Simulation summary

Formula	Space group	Functional	Result
MgNaBO<sub>3</sub>	C2/c	r2SCAN+rVV10	total magnetic moment per atom 0.00 Bohr magnetons per atom
Ni<sub>2</sub>CdF<sub>6</sub>	P-31m	r2SCAN+U	crystallographic density D<sub>x</sub> 5.11 g/cc; energy above the convex hull of competing phases 17 meV/atom
La2CdGe3	Pnma	DFT (r2SCAN)	increase in Raman shift of the highest-energy Raman-allowed mode under a linear compression of 1% 8.89 1/cm
ordered Hf<sub>0.75</sub>Zr<sub>0.25</sub>O<sub>2</sub>	P1	an optimally tuned hybrid (PBE-based)	tuned short-range exact-exchange admixture 26.0 %; Wannier function spread (tuning orbital) 1.07 Å²